Simulation summary

We ran WC on Ba2InGaO5 (No. 8) (remark: doubtful: it includes the strain energy of another functional's geometry) and found that its mixing enthalpy with respect to C2/m Ba2In2O5 and C2/m Ba2Ga2O5 is 17.33 meV per atom.